Calculated properties

crystal & symmetry & system & theory & result & measured \\
\hline
potassium zinc scandium selenide KZnScSe$_3$ & Cmcm & - & r2SCAN+rVV10 & density ρ 4.31 g/cm^3; signed distance to the hull of all other phases (positive above) 9 meV per atom; cohesive energy E$_c$ 4.01 eV/atom & - \\
BaZn2Ge2 & I4/mmm & - & r²SCAN & density ρ 6.35 g/cm^3; cohesive energy E$_c$ 2.99 eV/atom; electronic DOS g(E$_F$) 0.155 per eV per atom & - \\
protactinium selenide PaSe & Fm$\bar{3}$m & spin-unpolarized & r²SCAN & density ρ 10.89 g/cm^3; cohesive energy E$_c$ 5.75 eV/atom; electronic DOS g(E$_F$) 2.335 per eV per atom & - \\
lithium metaborate (LiBO$_2$) & Pca2$_1$ & - & r²SCAN & density ρ 2.35 g/cm^3; signed distance to the hull of all other phases (positive above) 46 meV per atom; cohesive energy E$_c$ 5.88 eV/atom & LiBO2 (phase not stated): density 2.18 g/cm³ (298 K, monoclinic) \\
CaNi2Zn2 & I4/mmm & - & GGA-PBEsol & density ρ 6.03 g/cm^3; electronic DOS g(E$_F$) 0.46 per eV per atom & - \\
YHI2 & P63/mmc & - & r2SCAN+D4 & density ρ 5.28 g/cm^3; signed distance to the hull of all other phases (positive above) -46 meV per atom & - \\
YbAu2In & Fm-3m & - & r²SCAN & density ρ 13.52 g/cm^3; signed distance to the hull of all other phases (positive above) 8 meV per atom; cohesive energy E$_c$ 3.53 eV/atom; electronic DOS g(E$_F$) 0.69 per eV per atom & - \\
Heusler Cu2TiIn & Fm-3m & - & r²SCAN & density ρ 8.08 g/cm^3; cohesive energy E$_c$ 3.87 eV/atom; electronic DOS g(E$_F$) 0.45 per eV per atom & - \\
Lu4NH4 & P-3m1 & - & r2SCAN+rVV10 & density ρ 10.26 g/cm^3; signed distance to the hull of all other phases (positive above) 34 meV per atom; cohesive energy E$_c$ 4.58 eV/atom; electronic DOS g(E$_F$) 0.15 per eV per atom & - \\
Li-Hg-Bi compound LiHgBi & F$\bar{4}$3m & - & r²SCAN & density ρ 8.45 g/cm^3; cohesive energy E$_c$ 1.66 eV/atom; electronic DOS g(E$_F$) 0.107 per eV per atom & - \\
rubidium gold telluride RbAu$_3$Te$_2$ & P$\bar{3}$m1 & - & r²SCAN & density ρ 7.55 g/cm^3; signed distance to the hull of all other phases (positive above) 21 meV per atom; cohesive energy E$_c$ 3.00 eV/atom & - \\
copper(I) oxide (Cu$_2$O) & Pn$\bar{3}$m & - & r2SCAN+rVV10 & density ρ 6.28 g/cm^3; signed distance to the hull of all other phases (positive above) 41 meV per atom; cohesive energy E$_c$ 4.19 eV/atom & density 6 g/cm³ (293 to 298 K), cohesive energy 3.8 eV per atom (heat of atomization of crystalline solid) \\
MgRh2Al & Fm-3m & - & r²SCAN & density ρ 7.75 g/cm^3; signed distance to the hull of all other phases (positive above) -13 meV per atom; cohesive energy E$_c$ 4.94 eV/atom; electronic DOS g(E$_F$) 0.27 per eV per atom & - \\
tungsten rhenium aluminum silicide W$_2$ReAlSi$_5$ & I4mm & - & r²SCAN & density ρ 9.90 g/cm^3; signed distance to the hull of all other phases (positive above) 14 meV per atom; cohesive energy E$_c$ 5.97 eV/atom; electronic DOS g(E$_F$) 0.06 per eV per atom & - \\
CuHgAlCl6 & C2 & - & r2SCAN+D4 & density ρ 3.65 g/cm^3; signed distance to the hull of all other phases (positive above) 46 meV per atom & - \\
zvyagintsevite (PbPd$_3$) & - & - & r²SCAN & density ρ 12.95 g/cm^3; signed distance to the hull of all other phases (positive above) -64 meV per atom; cohesive energy E$_c$ 4.10 eV/atom; electronic DOS g(E$_F$) 0.17 per eV per atom & density 13.32 g/cm³ (synthetic) \\
RbNaBr2 & R-3m & - & r²SCAN & density ρ 3.35 g/cm^3; signed distance to the hull of all other phases (positive above) 29 meV per atom; cohesive energy E$_c$ 2.99 eV/atom & - \\
silver gold sulfide AgAuS & P2$_1$/m & - & r2SCAN+rVV10 & density ρ 8.52 g/cm^3; cohesive energy E$_c$ 3.40 eV/atom & AgAuS (petrovskaite): density 9.44 g/cm³ (X-ray density) \\
CuNdOTe & P4/nmm & - & r²SCAN & density ρ 7.36 g/cm^3; signed distance to the hull of all other phases (positive above) 22 meV per atom & - \\
dysprosium iridium telluride Dy$_7$Ir$_2$Te$_2$ & Imm2 & - & r²SCAN & density ρ 10.07 g/cm^3; electronic DOS g(E$_F$) 0.58 per eV per atom & - \\
high-pressure δ-vanadium(V) oxide & - & - & r²SCAN & density ρ 4.23 g/cm^3; signed distance to the hull of all other phases (positive above) 49 meV per atom; cohesive energy E$_c$ 5.79 eV/atom & V2O5 (Pmmn): cohesive energy 5.68 eV per atom (atomization enthalpy at 298 K, from measured heats, thermochemical cycle); V2O5 (orthorhombic, Pmmn): density 3.36 g/cm³ \\
lead zirconium iodide PbZrI$_6$ & R3 & - & rev-vdW-DF2 & density ρ 5.34 g/cm^3 & - \\
ZrAsTe & Immm & - & vdW-DF3-opt2 & density ρ 7.17 g/cm^3; signed distance to the hull of all other phases (positive above) -35 meV per atom; electronic DOS g(E$_F$) 0.12 per eV per atom & - \\
calcium beryllium boride CaBeB & P$\bar{6}$m2 & - & GGA-PBE & density ρ 2.24 g/cm^3; signed distance to the hull of all other phases (positive above) 428 meV per atom; cohesive energy E$_c$ 3.73 eV/atom; electronic DOS g(E$_F$) 0.54 per eV per atom & - \\